DFT results

aluminum dangling bond with three N neighbours plus an added O atom, near the interface of Si3N4 grown on the polar faces of Al0.25Ga0.75N, 0.7 Å into the Al0.25Ga0.75N from interface 1, the metal face, (0001), of Al0.25Ga0.75N against Si3N4 / HSE06 (remark: one site in one model; the site was built around H, so may be tight; a lower structure may be missing; the passivant also bonds to other atoms; the defect moves or rebonds away from this site; not checked against measurements) / passivation reaction energy (negative if exothermic) exchanging atoms with O2 molecules (Fermi level at mid-gap of Al0.25Ga0.75N): -4.60 eV / passivation reaction energy (negative if exothermic) from H2O, releasing H2 (Fermi level at mid-gap of Al0.25Ga0.75N): -1.98 eV
Ge dangling bond (backed by three O) with added O near the interface of GeO2 on Ge(001), 3.6 Å into the amorphous GeO2 from interface 2 / HISS (remark: one site in one model; a nearby site is lower; a lower state of another sort isn't counted; the site was built around H, so may be tight; a lower structure may be missing; the passivant also bonds to other atoms; its rebonding leaves an atom further out short of a bond; not checked against measurements) / passivation reaction energy (negative if exothermic) exchanging atoms with O2 molecules (Fermi level at mid-gap of Ge): -2.55 eV / passivation reaction energy (negative if exothermic) from H2O, releasing H2 (Fermi level at mid-gap of Ge): 0.21 eV